First-principles data

We ran r²SCAN+rVV10 on a CuBiP2S6 monolayer with the CuInP2S6 prototype structure (lowest structure found in 2×1 supercell search, polar lattice, SG P21) (remark: not checked against measurements; only roughly relaxed, and may have returned to the polar or another known form) and found that its energy relative to the polar form is 3 meV per 10-atom cell, its magnitude of the electrostatic potential step across it is 0.00 V and its thickness between its outer atomic planes is 3.88 Å.

When a CuInP2S6-type monolayer of CuBiP2Se6 (in a form with no polar shift, on its own relaxed lattice) is calculated with DFT (PBEsol) (remark: not checked against measurements), the energy relative to the polar form is 53.35 meV per 10-atom cell.